compound	symmetry	observed	method	result
CaO4U	R-3m	density = 7.45 g/cm³	r2SCAN	density 7.44 g/cm³; energy above competing phases -127 meV/atom; cohesive energy 6.63 eV/atom
BCo4Pr	P6/mmm	-	r2SCAN	density 8.26 g/cm³
Ba2Fe2O5	Pbam	-	r2SCAN	density 6.04 g/cm³; cohesive energy 5.39 eV/atom
Cs2GeI4	Fmm2	-	r2SCAN+rVV10	density 4.34 g/cm³; energy above competing phases 14 meV/atom; cohesive energy 2.80 eV/atom
BrHMnO	P63mc	-	r2SCAN+rVV10	density 4.37 g/cm³; energy above competing phases -4 meV/atom; cohesive energy 3.89 eV/atom
HgK2Pb	Cmcm	-	r2SCAN	density 5.23 g/cm³; energy above competing phases 7 meV/atom; cohesive energy 1.55 eV/atom
BePRb	Pnma	-	r2SCAN+rVV10	density 2.87 g/cm³; energy above competing phases -110 meV/atom; cohesive energy 3.35 eV/atom
AlNTi3	Cmcm	-	r2SCAN	density 4.44 g/cm³; energy above competing phases -30 meV/atom; cohesive energy 5.57 eV/atom; states at Fermi level 0.55 per eV per atom
LaOsSn	C2/m	-	r2SCAN	density 10.06 g/cm³; energy above competing phases 221 meV/atom; cohesive energy 5.50 eV/atom; states at Fermi level 0.24 per eV per atom
K2PdS2	Immm	-	r2SCAN	density 3.41 g/cm³; energy above competing phases -72 meV/atom
EuInPt4	F-43m	-	r2SCAN	density 15.59 g/cm³; energy above competing phases 11 meV/atom; cohesive energy 5.33 eV/atom; states at Fermi level 0.58 per eV per atom
YNb4Mn2Fe6	P6/mmm	-	r2SCAN	density 7.72 g/cm³; cohesive energy 4.93 eV/atom; states at Fermi level 0.71 per eV per atom